- Ni4Pt2In2N (space group P4/mmm), (112) surface, without spin polarization: r2SCAN vacuum work function 4.81 eV
- Zr3AlSi5 (space group Cmcm), (010) surface: r2SCAN vacuum work function 4.05 eV
- CoAl3 (space group Pnma), (100) surface, without spin polarization: r2SCAN vacuum work function 4.33 eV
- Y3Bi2O (space group P4/nmm), (111) surface: r2SCAN vacuum work function 3.41 eV